First-principles data

formula, space group, system, method, remark, total magnetization per 16-atom cell under 19.6% tensile strain [μ_B], total magnetization per 16-atom cell under 20% tensile strain [μ_B], total magnetization per 16-atom cell under 20.6% tensile strain [μ_B], total magnetization per 16-atom cell under 21.2% tensile strain [μ_B], total magnetization per 16-atom cell under 22.5% tensile strain [μ_B]
AlN, P63mc, "ordered alloy with Te on 1 of 8 N sites, wurtzite structure, neutral Al8N7Te cell of symmetry P3m1, in tension along [0001], other stresses relaxed", DFT-r2SCAN, the structure may change to another form before the highest stress, 1, 1, 1, 1, 1